Computed values

| Compound | Symmetry | Case | Theory | Density of states within about 0.4 eV of the Fermi level [states/eV per atom] | Spin polarisation near the Fermi level [%] | Net spin moment of the cell [μB] | Largest spin moment on one atom [μB] |
|---|---|---|---|---|---|---|---|
| ZrTi2VS8 | P-1 | neutral S vacancy (site 3 of 4), 36-atom cell | DFT (PBEsol) | 0.455 | 44.17 | 4.291 | 1.133 |